2L-WS2 on 1L-MoS2 (AbA CaC AcA stacking, lettered from the bottom), registry given bottom first, anions in caps, strained to a shared lattice constant a by r2SCAN+rVV10 (remark: not checked against measurements) → spacing between the facing atomic planes of layers 1 and 2 (from the bottom) 3.111 Å, spacing between the facing atomic planes of layers 2 and 3 (from the bottom) 3.135 Å
Si(OEt)4 adsorbed on amorphous HfO2 with 6.7 OH per nm², molecular adsorption, coverage 0.84 nm⁻² by ωB97M-V//r2SCAN+rVV10 (remark: not checked against measurements; one small patch, and a learned potential made the glass; a bond of the surface opens) → adsorption energy (negative if bound) -2.06 eV
gaseous Mo(MeCp)2⁺, quartet, cation of: bis(methylcyclopentadienyl)molybdenum by PBE0-D3(BJ)//ωB97X-D3(BJ) (remark: the doublet is spin-contaminated, so the true gap may differ much) → electronic energy of the doublet relative to the quartet 0.55 eV
gas-phase reaction AsH2(OtBu) → AsH + tBuOH by PBE0-D3(BJ) (remark: not checked against measurements; the products need a change of spin) → activation enthalpy at 298 K (one step) 198.0 kJ/mol, activation entropy at 298 K and 1 bar (one step) 0 J/(mol K)
a-InGaZnO (In:Ga:Zn = 5:1:6), O atom (bonded to 2 In and 2 Zn; 3.75 Å from the defect) at an O vacancy (charge +2; the missing O was bonded to 2 In and 2 Zn; nearest metals Zn at 2.0 Å, Zn at 2.4 Å, In at 2.4 Å, In at 2.7 Å and Zn at 3.0 Å) by r2SCAN (remark: such values missed their lab check; a learned potential made the glass) → quadrupole coupling C_Q of ¹⁷O 2.86 MHz, field-gradient asymmetry η 0.70
InGaZnO4 (P2/m), gallium antisite on the zinc site, Ga and Zn ordered in rows, charge +1, atom: Ga with 5 O at 1.87 to 2.25 Å, part of the defect by HSE06 ΔSCF on r2SCAN geometries (remark: such values missed their lab check, which had only other elements) → core-level Ga 2p binding-energy shift (relative to the perfect crystal) 0.64 eV
Si(100)-(2×1), with one H on each dimer atom, reaction Ru(tmm)(CO)3 → Ru(tmm)(CO)2* + CO (Ru(tmm)(CO)3 = tricarbonyl(trimethylenemethane)ruthenium) at a full inhibitor layer of butylphosphonic acid (bound by BuPO3H2 + H* → PC4H10O3* + H2; 5.1 per nm²), less one molecule per cell,, 1.18 nm² cell, gas at 10 Pa by transition-state theory on rev-vdW-DF2//r2SCAN+rVV10 (remark: not checked against measurements; from a constrained structure, not a true saddle; the final products' energy is unknown; with estimated vibrations) → log10 of the net rate per site in s⁻¹, ignoring competing reactions (150 °C) -68.5, log10 of the net rate per site in s⁻¹, ignoring competing reactions (250 °C) -55.2, log10 of the net rate per site in s⁻¹, ignoring competing reactions (350 °C) -46.2
RuAl (Pm-3m), under (123)[11-1] shear, all other stress components relaxed by PBEsol → true shear stress (at 1.4% shear strain) 1.39 GPa, true shear stress (at 3.5% shear strain) 3.50 GPa, true shear stress (at 7% shear strain) 7.10 GPa, true shear stress (at 10.5% shear strain) 10.7 GPa, true shear stress (at 14% shear strain) 14.1 GPa, true shear stress (at 17.5% shear strain) 16.9 GPa
dissociation of adsorbed HF into adsorbed F and H on Si-terminated Mo5Si3(110) by harmonic transition-state theory on r2SCAN+rVV10//rev-vdW-DF2 (remark: the same calculation in rev-vdW-DF2 missed its lab check on barriers) → log10 of the forward rate constant in s⁻¹ (200 °C) 9.4, log10 of the forward rate constant in s⁻¹ (300 °C) 9.8, log10 of the forward rate constant in s⁻¹ (400 °C) 10.0, log10 of the backward rate constant in s⁻¹ (300 °C, per site at unit coverages) -3.3, log10 of the reaction probability per collision from the gas (300 °C) -2.2
4H-SiC, gallium substitutional on silicon, 4H polytype, charge 0, spin 1/2, on the hexagonal site of Si, about C1 symmetry, nucleus: Si with 4 C at 1.87 to 1.91 Å, 1.87 Å from the atom with the most spin by HSE06 (remark: rough, as it's sensitive to the k-mesh; the isotropic part lacks core polarization) → isotropic ²⁹Si hyperfine coupling a 22.5 MHz, axial ²⁹Si hyperfine coupling b (A∥ = a + 2b) -2.46 MHz
amorphous oxide of In and Ga in the atomic ratio 1:1, In atom (bonded to 6 O at 2.10 to 2.26 Å), non-defective cell, melt-quench realization 1 by LAK on r2SCAN geometries (remark: such values missed their lab check, which had only other elements; a learned potential made the glass) → quadrupole coupling C_Q of ¹¹⁵In 214 MHz
alpha-GaN, titanium substitutional on gallium, μ_tot(q = +1) = 0 μB, μ_tot(q = 0) = 1 μB by HSE06 → transition level above valence band (+1/0) 2.96 eV, transition level below conduction band (+1/0) 0.26 eV
Zn/Si co-substituted wurtzite AlN with cation-site fractions of 8.33% Zn and 8.33% Si, (0001) film, εxx = εyy = -1%, single SQS cell (Al40Zn4Si4N48) by r2SCAN (remark: the same calculation in r2SCAN+rVV10 missed its lab check) → electromechanical coupling kt² 3.9 %
Mo monomer on a monolayer of Ru strained pseudomorphically to Ir(111) by r2SCAN+rVV10 (remark: this method missed its lab check on metal adatoms; the program warned about an electronic state; the added element's arrangement is assumed) → adsorption energy from the free atom (negative if bound) -5.603 eV
gaseous W(PF3), name: (trifluorophosphine)tungsten by binary-encounter-Bethe (BEB) theory on Hartree-Fock orbitals with an ωB97M-V threshold (remark: not checked against measurements; its ionization threshold is unsure; Hartree-Fock's electronic state may differ from DFT's; a ground state's spin is unsure) → peak total electron-impact ionization cross section 11.2 Å², electron energy at the peak of the ionization cross section 82 eV
isolated system of one neutral chromium atom and one neutral iridium atom, lowest-energy electronic solution found by scalar-relativistic r2SCAN → highest occupied orbital energy (0.3 Å apart) -5.57 eV, highest occupied orbital energy (0.35 Å apart) -6.15 eV, highest occupied orbital energy (0.4 Å apart) -3.61 eV, highest occupied orbital energy (0.45 Å apart) -3.73 eV, highest occupied orbital energy (0.5 Å apart) -3.64 eV, highest occupied orbital energy (0.6 Å apart) -3.76 eV